Simulation summary

[r²SCAN molecular dynamics] reconstructed β-Si3N4(0001) without any termination, one impact of a neutral 25 eV C atom, incidence: normal, impact parameters: 1.78 Å (N, 0.8 Å deep) and 0.46 Å (Si, 1.9 Å deep), slab temperature: 0 K, depth origin: topmost host atom, positive downward (remark: one trajectory, not a mean): kinetic energy of the slab (at 20.5 fs) = 10.18 eV, kinetic energy of the slab (at 26.3 fs) = 10.30 eV, kinetic energy of the slab (at 74.5 fs) = 9.92 eV, kinetic energy of the slab (at 171.4 fs) = 8.73 eV, kinetic energy of the slab (at 292.5 fs) = 6.07 eV, kinetic energy of the slab (at 450.8 fs) = 4.08 eV
[r²SCAN molecular dynamics] Si(111) functionalized with CH3 at one per top Si atom, one impact of a neutral 25 eV Ar atom, polar angle 0°, incoming line 1.03 Å from H (2.3 Å above top) and 1.30 Å from H (2.3 Å above top), 0 K substrate, depths below the host's highest atom, negative above it (remark: one trajectory, not a mean): kinetic energy of the slab (at 41 fs) = 6.63 eV, kinetic energy of the slab (at 49.2 fs) = 3.94 eV, kinetic energy of the slab (at 84.9 fs) = 6.15 eV, kinetic energy of the slab (at 110.8 fs) = 7.05 eV, kinetic energy of the slab (at 135.3 fs) = 10.03 eV, kinetic energy of the slab (at 294.5 fs) = 7.21 eV
[r²SCAN molecular dynamics] OH-covered a-HfO2 (6.7 per nm²), one impact of a neutral 25 eV Ar atom, incidence: normal, impact parameters: 1.81 Å (H, 0.8 Å deep) and 1.95 Å (O, 1.2 Å deep), slab temperature: 0 K, depth origin: topmost host atom, positive downward (remark: the total energy wasn't well conserved; one trajectory, not a mean; a learned potential made the glass): kinetic energy of the slab (at 37.6 fs) = 0.64 eV, kinetic energy of the slab (at 45.9 fs) = 4.34 eV, kinetic energy of the slab (at 53.4 fs) = 5.67 eV, kinetic energy of the slab (at 77.4 fs) = 7.45 eV, kinetic energy of the slab (at 113.4 fs) = 5.46 eV, kinetic energy of the slab (at 140.4 fs) = 6.69 eV
[r²SCAN molecular dynamics] α-quartz SiO2(0001) with 9.7 geminal silanols/nm² and 2.8 added HF/nm², one impact of a neutral 25 eV Ar atom, incident along the normal, on a line that passes 1.49 Å from H 2.4 Å above the top and 1.65 Å from O 1.6 Å above the top, slab at 0 K, depths below the host's highest atom, negative above it (remark: the total energy wasn't well conserved; one trajectory, not a mean): kinetic energy of the slab (at 38.4 fs) = 5.87 eV, kinetic energy of the slab (at 39.9 fs) = 7.08 eV, kinetic energy of the slab (at 81.2 fs) = 9.63 eV, kinetic energy of the slab (at 158.7 fs) = 10.20 eV, kinetic energy of the slab (at 250.9 fs) = 9.11 eV, kinetic energy of the slab (at 304.8 fs) = 7.54 eV
[r²SCAN molecular dynamics] clean Ru(0001) surface, one impact of a neutral 75 eV Ar atom, incident perpendicular to a 0 K slab, targeted 0.1 Å from the middle of the widest opening between the top atoms, undeflected path passing 1.46 Å from one top Ru atom and 1.58 Å from another, depths positive below and negative above the uppermost host atom (remark: one trajectory, not a mean): kinetic energy of the slab (at 22.5 fs) = 5.81 eV, kinetic energy of the slab (at 27.3 fs) = 13.86 eV, kinetic energy of the slab (at 30.5 fs) = 27.46 eV, kinetic energy of the slab (at 40 fs) = 47.95 eV, kinetic energy of the slab (at 62.2 fs) = 39.31 eV, kinetic energy of the slab (at 92.5 fs) = 22.50 eV
[r²SCAN molecular dynamics] clean W(110) surface, one impact of a neutral 25 eV Ne atom, θ = 0° from the surface normal, impact parameter b = 0.87 Å (W, top layer) and 0.84 Å (W, depth 2.1 Å), T_slab = 0 K, depth = 0 at the topmost host atom, negative above (remark: one trajectory, not a mean): kinetic energy of the slab (at 107.9 fs) = 1.81 eV, kinetic energy of the slab (at 233.9 fs) = 2.40 eV
[r²SCAN molecular dynamics] substrate-free graphene, one impact of a neutral 25 eV Cl atom, target at 0 K, bombarded at normal incidence, line of incidence 1.10 and 1.11 Å from two C atoms in the top surface plane, depth zero at the highest host atom, negative on the vacuum side (remark: one trajectory, not a mean): kinetic energy of the slab (at 52.9 fs) = 9.82 eV, kinetic energy of the slab (at 73 fs) = 12.97 eV, kinetic energy of the slab (at 90 fs) = 11.53 eV, kinetic energy of the slab (at 131.9 fs) = 13.04 eV
[r²SCAN molecular dynamics] clean TiN(100) surface, one impact of a neutral 5 eV O atom, 0° incidence (along the surface normal), flight line 1.08 Å from N at the top and 1.12 Å from Ti 0.2 Å beneath the top, slab temperature 0 K, depth = distance below the highest host atom, negative if above (remark: the total energy wasn't well conserved; one trajectory, not a mean): kinetic energy of the slab (at 1.1 fs) = 0.00 eV, kinetic energy of the slab (at 8.7 fs) = 0.13 eV, kinetic energy of the slab (at 15.5 fs) = 0.54 eV, kinetic energy of the slab (at 23.1 fs) = 1.20 eV, kinetic energy of the slab (at 24.1 fs) = 1.49 eV, kinetic energy of the slab (at 34.8 fs) = 3.15 eV